reaction TiF* + H* → Ti* + HF* on Si/Ti-terminated Ti$_5$Si$_3$(0001); rev-vdW-DF2; transition-state Ti–F bond length for the bond being broken: 3.27 Å; F-H bond length in the transition state (forming bond): 1.11 Å; ν‡ (magnitude of the imaginary frequency, fixed slab): 473 cm⁻¹; net adsorbate charge at the transition state from Bader analysis: 0.53 e; ZPE correction to the forward barrier: -0.08 eV
reaction TiF2* → TiF* + F* on Al-terminated γ-TiAl(110) precovered with 17.5 Al per nm², cell cross-section 1.37 nm^2; rev-vdW-DF2; transition-state Ti–F bond length for the bond being broken: 3.14 Å; ν‡ (magnitude of the imaginary frequency, fixed slab): 88 cm⁻¹; net adsorbate charge at the transition state from Bader analysis: -0.40 e; ZPE correction to the forward barrier: -0.01 eV